First-principles data

AgZnGaTe3 (P1) / HSE06 / effective mass of electrons: 0.10 m_0
CsK2Br3 (Immm) / r2SCAN / effective mass of electrons: 0.39 m_0
GaAlSSe2 (Cc) / PBEsol / effective mass of electrons: 0.21 m_0
MgHg2Zn2Te5 (R3m) / r2SCAN+SOC / effective mass of electrons: 0.05 m_0
MgCd3Zn2Te2S4 (Cm) / r2SCAN / effective mass of electrons: 0.17 m_0
Be2Si2As3P (Pm) / PBEsol (remark: doubtful) / effective mass of electrons: 0.31 m_0
CdHgZnSe3 (Cm) / SCAN+rVV10 / effective mass of electrons: 0.04 m_0
BaSrSbI (R3m) / LDA / effective mass of electrons: 0.33 m_0